Computed values

## Li2TaNbO6 (R-3), +2% uniaxial strain along [11-20]
PBE results
calculated bandgap: 2.7 eV